formula & case & method & remark & Arrhenius activation energy of the reaction from the adsorbed state (250 °C) [eV] & log10 of the rate constant of the reaction from the adsorbed state in s⁻¹ (250 °C) & log10 of the reverse rate constant in s⁻¹ (250 °C) & log10 of the reaction probability per collision (250 °C) \\
\hline
a-Si3N4 with an areal density of 4.3 per nm² for NH2 and 4.3 per nm² for NH & reaction N-H* + MoO2(acac)2 → N-MoO2(acac)* + Hacac (MoO2(acac)2 = bis(acetylacetonato)dioxomolybdenum) at a full inhibitor layer of acetic acid (bound by AcOH + NH2* → C2H3O2* + NH3; 4.3 per nm²), 10 Pa gas pressure, 1.16 nm² cell & transition-state theory on HSE06-D3(BJ)//r2SCAN+rVV10 & not checked against measurements; an unconfirmed saddle; its edge-sharing tetrahedra may be unusually reactive; one patch of a glass that a learned potential made; the slab has a lower form; with estimated vibrations & 2.15 & -10.3 & 1.1 & -19.4 \\